First-principles data

HISS gives an O vacancy with added SH near the interface of amorphous Al2O3 on amorphous InGaZnO4 (0.6 Å from interface 1 on the amorphous Al2O3 side) (remark: one site in one model; a metastable level in HSE06; the passivant doesn't stay bonded at the defect; the defect moves or rebonds away from this site; includes a wider rearrangement of the stack; an unsure charge correction; its depth differs with its charge; the same calculation in HSE06 missed its lab check) a (+5/+4) charge transition level above the a-InGaZnO4 VBM of 1.57 eV.